CGe<sub>2</sub>NZr<sub>4</sub> [#164] by HSE06 -> bulk elastic modulus 166 GPa
BaSrRh4Ge2As2 [Amm2] by PET-OMAD-S (machine-learned potential) -> bulk elastic modulus 64 GPa
AgCuSb [#216] by PBEsol -> bulk elastic modulus 96 GPa
AlC<sub>2</sub>Nb<sub>2</sub>Ti [#156] by PBEsol -> bulk elastic modulus 196 GPa
Cs2GeP2 [Ibam] by PBEsol -> bulk elastic modulus 19 GPa
CdNiPbPt [#216] by PBEsol -> bulk elastic modulus 128 GPa
Ag<sub>2</sub>GeTe<sub>3</sub> [#44] by PBEsol -> bulk elastic modulus 49 GPa
TaHfWMo [P4mm] by HSE06 -> bulk elastic modulus 200 GPa
BaMgS2O8 [P-3m1] by PBEsol -> bulk elastic modulus 68 GPa
KMg<sub>4</sub>P<sub>3</sub> [#123] by AM05 -> bulk elastic modulus 29 GPa
Cd<sub>5</sub>Se<sub>4</sub>Te<sub>4</sub>Zn<sub>3</sub> [#160] by MACE-MPA-0 (machine-learned potential) -> bulk elastic modulus 41 GPa
AgCuAl2 [Pmm2] by PET-OMAD-S (machine-learned potential) -> bulk elastic modulus 105 GPa